According to r2SCAN, the Σ3 (22-1)/(001)[1-10] ATGB of CsCl-type RhAl (remark: not checked against measurements) has a Griffith work of fracture to the crystal's plain, relaxed surfaces of 4.05 J/m2 and a perfect-crystal cleavage energy for the planes of the boundary of 5.32 J/m2.